With hybrid DFT (HSE06), we obtain for Ti3GeTe8 (P2) (remark: doubtful: the cell and its end members may not have kept one structure) a mixing enthalpy with respect to Pbcn GeTe2 and Pbcn TiTe2 of 43.73 meV per atom.